Calculated properties

We ran r²SCAN on Ba4I7Cl in Pm and found that its S-wave velocity of the polycrystalline material is 1.255 km s⁻¹ and its Debye temperature derived from elastic moduli is 121.2 K.
When In4AsPN2 in P-42m is calculated with PET-MAD-S 1.6 (machine-learned potential), the S-wave velocity of the polycrystalline material is 2.418 km s⁻¹ and the Debye temperature derived from elastic moduli is 293.7 K.
We ran PET-OMAD-S (machine-learned potential) on AlLi2BS4 in I-4 and found that its S-wave velocity of the polycrystalline material is 3.346 km s⁻¹ and its Debye temperature derived from elastic moduli is 432.4 K.
We ran MACE-MPA-0 (machine-learned potential) on NaLiSr6Ir2O12 in R32 and found that its S-wave velocity of the polycrystalline material is 2.754 km s⁻¹ and its Debye temperature derived from elastic moduli is 376.8 K.
We ran MACE-MPA-0 (machine-learned potential) on Ca2CrMoO8 in I-4m2 and found that its S-wave velocity of the polycrystalline material is 2.719 km s⁻¹ and its Debye temperature derived from elastic moduli is 369.2 K.
When Ga2InMn9 in P-62m is calculated with PET-OMat-S (machine-learned potential), the S-wave velocity of the polycrystalline material is 3.051 km s⁻¹ and the Debye temperature derived from elastic moduli is 425.8 K.
We ran SevenNet-l3i5 (machine-learned potential) on Ga3Al5Au4 in P-43m and found that its S-wave velocity of the polycrystalline material is 1.217 km s⁻¹ and its Debye temperature derived from elastic moduli is 154.3 K.
When BaSrSbVO6 in Pm is calculated with PET-OMat-S (machine-learned potential) (remark: doubtful: it relaxed to a cell whose proportions differ from the given one's by over 8%), the S-wave velocity of the polycrystalline material is 2.437 km s⁻¹ and the Debye temperature derived from elastic moduli is 313.3 K.
When Cd2AsP3 in C2 is calculated with PBEsol, the S-wave velocity of the polycrystalline material is 2.309 km s⁻¹ and the Debye temperature derived from elastic moduli is 271.9 K.
We ran GFN1-xTB (tight binding) on AlGa5P2NAs3 in Pm and found that its S-wave velocity of the polycrystalline material is 2.749 km s⁻¹ and its Debye temperature derived from elastic moduli is 330.0 K.
We ran MACE-MPA-0 (machine-learned potential) on Zr3HfO8 in P1 and found that its S-wave velocity of the polycrystalline material is 3.711 km s⁻¹ and its Debye temperature derived from elastic moduli is 543.6 K.
We ran PET-OMAD-S (machine-learned potential) on Cs4SnTeS3 in R3m and found that its S-wave velocity of the polycrystalline material is 1.074 km s⁻¹ and its Debye temperature derived from elastic moduli is 104.8 K.
When Zn8SeS6O in F-43m is calculated with MACE-MPA-0 (machine-learned potential), the S-wave velocity of the polycrystalline material is 2.654 km s⁻¹ and the Debye temperature derived from elastic moduli is 328.4 K.
When GaInAl2N4 in Pm is calculated with PET-MAD-S 1.6 (machine-learned potential), the S-wave velocity of the polycrystalline material is 4.447 km s⁻¹ and the Debye temperature derived from elastic moduli is 646.6 K.
We ran PET-OMat-S (machine-learned potential) on Nb2WTa5C6 in Pm and found that its S-wave velocity of the polycrystalline material is 2.865 km s⁻¹ and its Debye temperature derived from elastic moduli is 413.4 K.
We ran MACE-MPA-0 (machine-learned potential) on TiLuB4 in Immm and found that its S-wave velocity of the polycrystalline material is 5.543 km s⁻¹ and its Debye temperature derived from elastic moduli is 843.7 K.
When Li8SiGeO8 in Amm2 is calculated with MACE-MPA-0 (machine-learned potential), the S-wave velocity of the polycrystalline material is 4.414 km s⁻¹ and the Debye temperature derived from elastic moduli is 682.0 K.
We ran PBEsol on GaIn2AlP4 in Pm and found that its S-wave velocity of the polycrystalline material is 3.062 km s⁻¹ and its Debye temperature derived from elastic moduli is 358.9 K.
We ran PET-MAD-S 1.6 (machine-learned potential) on InB2AlP4 in Amm2 and found that its S-wave velocity of the polycrystalline material is 4.349 km s⁻¹ and its Debye temperature derived from elastic moduli is 560.5 K.
We ran PBE on Al4As3Sb in R3m and found that its S-wave velocity of the polycrystalline material is 3.104 km s⁻¹ and its Debye temperature derived from elastic moduli is 350.4 K.
When Mg2H4MoWO10 in P1 is calculated with PET-OMAD-S (machine-learned potential), the S-wave velocity of the polycrystalline material is 2.748 km s⁻¹ and the Debye temperature derived from elastic moduli is 400.0 K.
We ran MACE-MPA-0 (machine-learned potential) on ZnMg3Si4N8 in P1 and found that its S-wave velocity of the polycrystalline material is 5.467 km s⁻¹ and its Debye temperature derived from elastic moduli is 816.9 K.
We ran SevenNet-0 (machine-learned potential) on Y10GdLa in Cm and found that its S-wave velocity of the polycrystalline material is 1.006 km s⁻¹ and its Debye temperature derived from elastic moduli is 106.1 K.
We ran PBE on Ca2SiCO6 in R32 and found that its S-wave velocity of the polycrystalline material is 3.364 km s⁻¹ and its Debye temperature derived from elastic moduli is 469.5 K.
We ran PET-OMat-S (machine-learned potential) on Hg3Cd3SeS2Te3 in Cm and found that its S-wave velocity of the polycrystalline material is 1.395 km s⁻¹ and its Debye temperature derived from elastic moduli is 146.8 K.
When In2B2AlSb5 in C2221 is calculated with PET-OMat-S (machine-learned potential), the S-wave velocity of the polycrystalline material is 2.251 km s⁻¹ and the Debye temperature derived from elastic moduli is 248.4 K.
We ran PBEsol on Ti2CdZnO6 in R3 and found that its S-wave velocity of the polycrystalline material is 3.100 km s⁻¹ and its Debye temperature derived from elastic moduli is 467.4 K.
When In2Al5Ga3N10 in Pm is calculated with MACE-MPA-0+D3(BJ) (machine-learned potential), the S-wave velocity of the polycrystalline material is 4.649 km s⁻¹ and the Debye temperature derived from elastic moduli is 726.3 K.
When In4Te3S3 in P1 is calculated with PBEsol, the S-wave velocity of the polycrystalline material is 1.581 km s⁻¹ and the Debye temperature derived from elastic moduli is 167.0 K.
When Na4BrCl3 in Pm-3m is calculated with PBEsol, the S-wave velocity of the polycrystalline material is 2.404 km s⁻¹ and the Debye temperature derived from elastic moduli is 279.9 K.
We ran MACE-MPA-0 (machine-learned potential) on ZnMgSc4O8 in F-43m and found that its S-wave velocity of the polycrystalline material is 4.272 km s⁻¹ and its Debye temperature derived from elastic moduli is 616.0 K.
We ran r²SCAN on Ca3BaF4Cl4 in I4mm and found that its S-wave velocity of the polycrystalline material is 2.487 km s⁻¹ and its Debye temperature derived from elastic moduli is 310.6 K.